{"formula": "Sr4CaO5", "sg": "No. 87", "case": "(001) slab, 7.6 Å film", "xc": "DFT (LDA)", "remark": "doubtful: it includes the strain energy of another functional's geometry", "surface energy [J/m²]": 0.72}
{"formula": "GaAlB2P4", "sg": "Cm", "case": "(010) surface, 8.7 Å film", "xc": "hybrid DFT (HSE06)", "remark": "doubtful: it includes the strain energy of another functional's geometry", "surface energy [J/m²]": 0.96}
{"formula": "K2Cd3SnP4", "sg": "No. 8", "case": "(010) slab, 6.4 Å film", "xc": "DFT (r2SCAN)", "surface energy [J/m²]": 0.55}
{"formula": "Ti4TaFe5", "sg": "No. 123", "case": "(110) slab, 6.2 Å film", "xc": "EAM (force field)", "surface energy [J/m²]": 1.90}
{"formula": "Ti2MoSb", "sg": "No. 123", "case": "(110) slab, 4.8 Å film", "xc": "hybrid DFT (HSE06)", "remark": "doubtful: it includes the strain energy of another functional's geometry", "surface energy [J/m²]": 1.36}
{"formula": "Ca2RhZn3", "sg": "No. 194", "case": "(10-10) slab, 13.8 Å film", "xc": "r²SCAN+SOC", "remark": "doubtful: it includes the strain energy of another functional's geometry", "surface energy [J/m²]": 0.79}
{"formula": "K2CuNbSe4", "sg": "No. 70", "case": "(100) slab, 4.3 Å film", "xc": "DFT-PBEsol", "remark": "doubtful: a missing or small moment may come from starting with too little spin, or none", "surface energy [J/m²]": 0.97}
{"formula": "ZrOsAs", "sg": "No. 189", "case": "(10-10) slab, 22.7 Å film", "xc": "GAM", "remark": "doubtful: it includes the strain energy of another functional's geometry", "surface energy [J/m²]": 2.32}
{"formula": "Zr2PdGa", "sg": "No. 123", "case": "(110) slab, 8.5 Å film", "xc": "hybrid DFT (HSE06)", "remark": "doubtful: it includes the strain energy of another functional's geometry", "surface energy [J/m²]": 1.60}
{"formula": "La6RhCo2", "sg": "P-31m", "case": "(11-20) surface, 10.4 Å film", "xc": "DFT-PBEsol", "surface energy [J/m²]": 0.92}
{"formula": "Ga5P4Sb", "sg": "No. 82", "case": "(100) slab, 8.8 Å film", "xc": "DFT (r2SCAN)", "surface energy [J/m²]": 1.09}
{"formula": "Co7Cu", "sg": "No. 44", "case": "(100) slab, 3.7 Å film", "xc": "MACE-MPA-0 (machine-learned potential)", "surface energy [J/m²]": 2.50}
{"formula": "SrScPd2Al", "sg": "I-4m2", "case": "(100) surface, 6.4 Å film", "xc": "hybrid DFT (HSE06)", "remark": "doubtful: it includes the strain energy of another functional's geometry", "surface energy [J/m²]": 1.03}
{"formula": "CsHg2GaSe4", "sg": "No. 23", "case": "(001) slab, 13.7 Å film", "xc": "DFT (LDA)", "remark": "doubtful: it includes the strain energy of another functional's geometry", "surface energy [J/m²]": 0.19}
{"formula": "Sc6TeO12", "sg": "No. 148", "case": "(11-20) slab, 9.2 Å film", "xc": "TM", "remark": "doubtful: it includes the strain energy of another functional's geometry", "surface energy [J/m²]": 1.53}
{"formula": "ThCuPO", "sg": "No. 129", "case": "(101) slab, 10.5 Å film", "xc": "SevenNet-l3i5 (machine-learned potential)", "surface energy [J/m²]": 1.13}
{"formula": "Cs2TiBr5I", "sg": "No. 107", "case": "(100) slab, 11.5 Å film", "xc": "hybrid DFT (HSE06)", "surface energy [J/m²]": 0.07}
{"formula": "CoAg2Al2", "sg": "No. 160", "case": "(11-20) slab, 8.4 Å film", "xc": "r²SCAN+rVV10", "remark": "doubtful: it includes the strain energy of another functional's geometry", "surface energy [J/m²]": 1.32}
{"formula": "MoSi3C4", "sg": "No. 8", "case": "(010) slab, 4.6 Å film", "xc": "HISS", "remark": "doubtful: it includes the strain energy of another functional's geometry", "surface energy [J/m²]": 2.26}
{"formula": "NaRaIrH6", "sg": "No. 216", "case": "(110) slab, 5.6 Å film", "xc": "DFT (r2SCAN)", "surface energy [J/m²]": 0.36}
{"formula": "Ni8SnAs2", "sg": "No. 2", "case": "(100) slab, 8.2 Å film", "xc": "MS-PBEl", "remark": "doubtful: it includes the strain energy of another functional's geometry", "surface energy [J/m²]": 1.42}
{"formula": "Rh5Pd", "sg": "P4/mmm", "case": "(101) surface, 10.4 Å film", "xc": "DFT-PBEsol", "surface energy [J/m²]": 2.59}
{"formula": "Mo2CoNi2Si4", "sg": "No. 164", "case": "(10-10) slab, 9.8 Å film", "xc": "PET-OMat-S (machine-learned potential)", "surface energy [J/m²]": 1.45}
{"formula": "CuGeP2", "sg": "I-42d", "case": "(110) surface, 3.7 Å film", "xc": "optB88-vdW", "remark": "doubtful: it includes the strain energy of another functional's geometry", "surface energy [J/m²]": 0.94}
{"formula": "CaTi2Ga4", "sg": "No. 139", "case": "(100) slab, 6.8 Å film", "xc": "PET-OMat-S (machine-learned potential)", "surface energy [J/m²]": 1.37}
{"formula": "Sc2InS", "sg": "No. 166", "case": "(11-20) slab, 3.5 Å film", "xc": "MACE-MPA-0 (machine-learned potential)", "surface energy [J/m²]": 1.03}
{"formula": "Au3CuIn", "sg": "No. 14", "case": "(001) slab, 12.5 Å film", "xc": "r²SCAN+SOC", "remark": "doubtful: it includes the strain energy of another functional's geometry", "surface energy [J/m²]": 0.97}
{"formula": "RhBi2", "sg": "No. 14", "case": "(010) slab, 13.6 Å film", "xc": "DFT-PBEsol", "surface energy [J/m²]": 0.88}
{"formula": "In2GaP2Sb", "sg": "No. 8", "case": "(010) slab, 8.4 Å film", "xc": "SCAN+rVV10", "remark": "doubtful: it includes the strain energy of another functional's geometry", "surface energy [J/m²]": 0.65}
{"formula": "Ca2LaIr", "sg": "No. 62", "case": "(110) slab, 8.9 Å film", "xc": "HSE12s", "remark": "doubtful: it includes the strain energy of another functional's geometry", "surface energy [J/m²]": 0.57}
{"formula": "Cd2HgSeTe2", "sg": "No. 8", "case": "(010) slab, 6.8 Å film", "xc": "DFT-PBEsol", "surface energy [J/m²]": 0.27}
{"formula": "ZrPt8", "sg": "No. 139", "case": "(100) slab, 8.4 Å film", "xc": "DFT-PBEsol", "surface energy [J/m²]": 2.45}